With r²SCAN, we obtain for Rb2KSnF6 in R-3m a mean Rb Bader volume of 28.8 Å3, a mean K Bader volume of 18.7 Å3, a mean Sn Bader volume of 13.7 Å3 and a mean F Bader volume of 18.4 Å3.

Calculations on Sr3CaAu4 in Im-3m with r²SCAN yield a mean Sr Bader volume of 19.0 Å3, a mean Ca Bader volume of 15.0 Å3 and a mean Au Bader volume of 35.2 Å3.

With r²SCAN, we obtain for Co6Al19 in C2/m a mean Co Bader volume of 31.0 Å3 and a mean Al Bader volume of 8.8 Å3.

Calculations on BaMnBr5 in C2/c with r2SCAN+U+rVV10 yield a mean Ba Bader volume of 28.4 Å3, a mean Mn Bader volume of 11.2 Å3 and a mean Br Bader volume of 33.3 Å3.